First-principles data

## iron(III) selenide (C2/m)
r²SCAN results
electrons per atom (filled shells, Fe 3d): 6.3
band centre from the Fermi level (filled shells, Fe 3d): -4.12 eV
electrons per atom (filled shells, Se 4p): 4.7
band centre from the Fermi level (filled shells, Se 4p): -3.33 eV

## Cs2BaU2O7 (I4/mmm)
r²SCAN+U results
electrons per atom (filled shells, Cs 5p): 5.9
band centre from the valence band top (filled shells, Cs 5p): -8.17 eV
electrons per atom (filled shells, Ba 5p): 5.9
band centre from the valence band top (filled shells, Ba 5p): -12.07 eV
electrons per atom (filled shells, U 6d): 1.6
band centre from the valence band top (filled shells, U 6d): -3.77 eV

## La3Zn8Al3 (Immm)
r²SCAN results
electrons per atom (filled shells, La 5d): 2.8
band centre from the Fermi level (filled shells, La 5d): -2.11 eV
electrons per atom (filled shells, La 4f): 0.2
band centre from the Fermi level (filled shells, La 4f): -1.48 eV
electrons per atom (filled shells, Zn 3d): 9.9
band centre from the Fermi level (filled shells, Zn 3d): -7.40 eV

## CaLa2F8 (C2/m)
r²SCAN results
electrons per atom (filled shells, La 5d): 0.9
band centre from the valence band top (filled shells, La 5d): -2.14 eV
electrons per atom (filled shells, La 4f): 0.2
band centre from the valence band top (filled shells, La 4f): -1.36 eV
electrons per atom (filled shells, F 2p): 5.6
band centre from the valence band top (filled shells, F 2p): -1.33 eV

## SrCeO2I (Cmcm)
r²SCAN+U results
electrons per atom (filled shells, Ce 5d): 1.3
band centre from the valence band top (filled shells, Ce 5d): -4.42 eV
electrons per atom (filled shells, Ce 4f): 1.2
band centre from the valence band top (filled shells, Ce 4f): -0.51 eV
electrons per atom (filled shells, O 2p): 4.9
band centre from the valence band top (filled shells, O 2p): -3.88 eV

## CuZnPdF6 (C2/c)
r²SCAN+U results
electrons per atom (filled shells, F 2p): 5.7
band centre from the valence band top (filled shells, F 2p): -4.18 eV

## Ti4SnPN2 (P-6m2)
r²SCAN results
electrons per atom (filled shells, Ti 3d): 2.8
band centre from the Fermi level (filled shells, Ti 3d): -2.89 eV
electrons per atom (filled shells, Sn 5s): 1.4
band centre from the Fermi level (filled shells, Sn 5s): -8.08 eV
electrons per atom (filled shells, Sn 5p): 2.9
band centre from the Fermi level (filled shells, Sn 5p): -3.93 eV

## Ta4Ir (I4/m)
r²SCAN results
electrons per atom (filled shells, Ta 5d): 4.0
band centre from the Fermi level (filled shells, Ta 5d): -2.36 eV
electrons per atom (filled shells, Ir 5d): 7.8
band centre from the Fermi level (filled shells, Ir 5d): -3.76 eV